Computed values

ordered W₀.₇₅Mo₀.₂₅SeTe (space group Pmm2) (+1% uniaxial strain along [001]) was studied in PBE0@PBE, where its theoretical direct band gap equals 1.897 eV.

Within HSE06@PBE, TaIrO4 (space group P21/c) (at 15 GPa) is found to have a theoretical direct band gap of 2.050 eV.

ordered MgS₀.₂₅Se₀.₂₅Te₀.₅ (space group P4̄2m) (-0.5% biaxial strain in the (001) plane) was studied in HSE06@PBE, where its theoretical direct band gap equals 2.624 eV.

Within DFT (PBE), a sheet of BiSbTe₃ (+3.2% biaxial strain in its plane) is found to have a theoretical direct band gap of 0.992 eV.